Simulation summary

compound & symmetry & functional & lowest zone-center optical phonon frequency (negative if imaginary) [cm^-1] \\
\hline
Ga2Al4P3As3 & P3m1 & DFT (PBEsol) & 44.06 \\
RbAg2TlSe2 & P-3m1 & GAM & 22.56 \\
calcium copper zinc germanide CaCuZnGe$_2$ & I$\bar{4}$m2, tetragonal & PET-OMat-S (machine-learned potential) & 47.04 \\
Mg2Hg2S3Te & R3m & MACE-MPA-0+D3(BJ) (machine-learned potential) & 20.77 \\